DFT results

Within PBEsol, Ni<sub>3</sub>Sb (space group Pmmn, orthorhombic) is found to have a magnetic moment of 0.00 μB/atom.
Within r2SCAN, Al<sub>6</sub>AcBaH (space group Pm, monoclinic) is found to have a magnetic moment of 0.00 μB/atom.
ThNiN<sub>2</sub> (space group P-42<sub>1</sub>m, tetragonal) was studied in r2SCAN, where its magnetic moment equals 0.00 μB/atom.
Within r2SCAN+rVV10, Tc<sub>5</sub>Hf<sub>6</sub>Mg<sub>2</sub>Na<sub>2</sub> (space group I4/mmm, tetragonal) is found to have a magnetic moment of 0.00 μB/atom.